{"formula": "Si2Cl6* splitting into 2 SiCl3* on Si-terminated TaSi2(10-12) precovered with 15.7 F per nm²", "case": "surface cell area 1.53 nm²", "xc": "rev-vdW-DF2", "remark": "this method missed its lab check on clean surfaces' barriers; the layer has a lower arrangement that the search missed; the barrier may be far too high, as the path may not begin at the reactant's lowest pose; the surface itself rearranges; counts from the reactant's rearranged layer; the top may be too high, as its layer is in a higher form than the reactant's; the search may have missed a lower arrangement of the layer; may include a further rebuilding of the surface; further bonds break past the saddle", "energy of the transition state relative to the gas-phase reactant [eV]": 3.78, "energy of the transition state less that on the clean surface, both relative to the gas [eV]": 3.69}
{"formula": "SiHN(CH3)2* dissociation into N(CH3)2* + SiH* on ScSi(010) with a mixed Sc/Si termination (c < a < b)", "xc": "rev-vdW-DF2", "N-Si distance in the transition state (breaking bond) [Å]": 2.56, "magnitude of the transition state's imaginary frequency (rigid slab) [cm-1]": 177, "net Bader charge on the adsorbate in the transition state [e]": -1.06, "zero-point correction to the forward barrier [eV]": -0.06}
{"formula": "the reaction SiH2Cl2* → SiHCl2* + H* on Ru/Si-terminated CsCl-type RuSi(110) precovered with 16.5 Ru per nm²", "case": "0.97 nm² cell", "xc": "r2SCAN+rVV10//rev-vdW-DF2", "remark": "the same calculation in rev-vdW-DF2 missed its lab check on clean surfaces' barriers; the surface itself rearranges; the program warned about an electronic state; no saddle was found on the path; further bonds break past the saddle", "energy of the proposed path's top relative to the gas-phase reactant [eV]": -1.06}
{"formula": "reaction NiCp(NO)* + H* → Ni(NO)* + CpH* on Al-terminated NiAl(100)", "xc": "rev-vdW-DF2", "remark": "this method missed its lab check; an adsorbate's ring lies on the surface, and has nearly left its metal; only an estimate, as no saddle converged", "activation barrier from the separately adsorbed reactants [eV]": 1.97}
{"formula": "Ru in place of one Al atom in the top plane of the Al/Ru-terminated RuAl(110) surface", "xc": "r2SCAN+rVV10 on rescaled rev-vdW-DF2 geometries", "remark": "the same calculation in rev-vdW-DF2 missed its lab check on pure metals; the slab may have a lower magnetic state; reference state: magnetic, but relaxed without spin", "segregation energy (from the like site 4.2 Å deep, negative if this site is favored) [eV]": -0.04}
{"formula": "Zr", "sg": "No. 194", "case": "Bi_Zr defect", "xc": "r2SCAN", "magnetic moment of Bi [μB]": 0, "relaxation volume [Å³]": -0.9, "shortest Bi-Zr distance [Å]": 3.19}
{"formula": "RhSi", "sg": "No. 62", "case": "iron impurity atoms dissolved, chemical potentials bounded by the elemental phases or spontaneous vacancy formation, competing compounds not considered", "xc": "r2SCAN", "remark": "not checked against measurements", "equilibrium activation energy of diffusion as an interstitial, from its most stable site (Rh-rich) [eV]": 2.73, "equilibrium activation energy of diffusion as an interstitial, from its most stable site (Si-rich) [eV]": 3.88}
{"formula": "H-passivated Si0.5Ge0.5(100)-2×1 (one H on every dimer atom) after an uptake of 3.3 HF/nm²", "case": "recoil ejection of H from the surface, H atom 1.79 Å below the topmost atom, with 1 H-Ge bond to the surface, 3.356 eV recoil along the outward surface normal, 1.22 nm² cell, 0 K, single trajectory", "xc": "r2SCAN molecular dynamics", "force pulling the H back (at 2.25 fs) [eV/Å]": 2.78, "force pulling the H back (at 5.28 fs) [eV/Å]": 2.23, "force pulling the H back (at 9.82 fs) [eV/Å]": 0.68, "force pulling the H back (at 16.24 fs) [eV/Å]": 0.27, "force pulling the H back (at 24.46 fs) [eV/Å]": 0.10}
{"formula": "α-cristobalite SiO2(101) surface with 4.9 single silanol groups per nm²", "case": "band of the scissor of CH2 bonded to C and O (2 modes per cell) at the reacting site after the step O-HfCl3* + glycol → O-HfCl2(OCH2CH2OH)* + HCl (earlier: HfCl4 binds at O-H and loses Cl as HCl), cell area 1.6 nm²", "xc": "PBEsol", "remark": "such values missed their lab check in r2SCAN+rVV10; another conformer than in r2SCAN+rVV10; the product may have lower forms", "harmonic wavenumber (intensity-weighted mean) [cm-1]": 1421}
{"formula": "pristine Cu(111)", "case": "Cl atom (bonded to C, and to Cu of the surface; one of 2 alike) of intact adsorbed CCl4, adsorption density 1.14 nm⁻²", "xc": "r2SCAN ΔSCF on r2SCAN+rVV10 geometries", "remark": "its lab check passed, but had no case like this; at best metastable, as a reacted form is lower", "core-level Cl 2p3/2 binding energy (from the Fermi level, calibrated to one measured line) [eV]": 199.91}
{"formula": "gas-phase dissociative ionization e⁻ + Ni(OH)(iPr-amd) → Ni(iPr-amd)⁺ + OH + 2 e⁻", "case": "iPr-amd: N,N'-diisopropylacetamidinato", "xc": "B2GP-PLYP-D3(BJ)//ωB97X-D3(BJ)", "remark": "not checked against measurements", "thermochemical threshold energy at 0 K [eV]": 9.73}
{"formula": "adsorbate-free β-Ga2O3(010)", "case": "surface Ga atom (bonded to 3 O, and to S of the adsorbate; 0.1 Å below the adsorbate-free surface's top heavy atom) beside intact adsorbed EtSH, adsorption density 0.73 nm⁻²", "xc": "r2SCAN on r2SCAN+rVV10 geometries", "remark": "the surface is metastable, as it has a lower form; at best metastable, as a reacted form is lower", "Bader charge of Ga (ground state) [e]": 1.76, "Bader charge of Ga (with the core hole, counting its charge) [e]": 2.10}
{"formula": "W adatom on pseudomorphic 2 ML Ru/Rh(111)", "xc": "transition-state theory on r2SCAN+rVV10 with PBEsol's prefactor", "remark": "not checked against measurements; the slab's magnetism may be an artefact; the added element's arrangement is assumed", "rate per path of hopping in the easiest direction (25 °C) [s⁻¹]": 13, "rate per path of hopping in the easiest direction (100 °C) [s⁻¹]": 2400, "rate per path of hopping in the easiest direction (250 °C) [s⁻¹]": 910000, "rate per path of hopping in the easiest direction (400 °C) [s⁻¹]": 2.5e+07}
{"formula": "gas-phase dissociative ionization e⁻ + VHEt3 → VEt3⁺ (rearranged) + H + 2 e⁻", "xc": "PBE0-D3(BJ)//ωB97X-D3(BJ)", "remark": "not checked against measurements", "thermochemical threshold energy at 0 K [eV]": 8.28}
{"formula": "layered hexagonal (held flat) Al0.67Sc0.33N with C on 4.17% of the anion sites and O on 4.17% of the anion sites", "case": "fully relaxed Al32Sc16C2N44O2 supercell, one special quasi-random structure", "xc": "PBEsol", "remark": "not checked against measurements", "energy relative to the wurtzite phase [meV per formula unit]": 53.5}
{"formula": "β-Si3N4(0001) with NH2 and NH coverages of 6.0 and 6.0 nm⁻²", "case": "band of the rock of NH2 bonded to Si (the higher in wavenumber of 2 such; 4 modes per cell) at the reacting site after the step N-MoF5* + N2H4 → N-MoF4(NHNH2)* + HF (earlier: MoF6 binds at N-H and loses F as HF; one surface proton had also moved), cell area 1.5 nm²", "xc": "PBEsol", "remark": "not checked against measurements; the product may have lower forms; rough, from few k-points", "infrared intensity (per cell, summed over both in-plane directions) [km/mol]": 570}